Computed values

With DFT-r2SCAN, we obtain for an O atom (bonded to 2 Hf at 2.03 to 2.08 Å and 1 Zr at 2.20 Å; 4.2 Å from the defect's centre; 4.2 Å into the orthorhombic Hf0.5Zr0.5O2 from the electrode's outer plane that the polarization points towards) at Si on Zr's site (2.1 Å into the orthorhombic Hf0.5Zr0.5O2 from the electrode's outer plane that the polarization points towards) in a stack of orthorhombic Hf0.5Zr0.5O2 thin film between (111)-oriented TiN electrodes (remark: one small model of the interface; includes a wider rearrangement of the stack; atoms move off their sites; the stack's own moments are left out) a Bader atomic charge QB(O) in the electronic ground state of -1.34 e.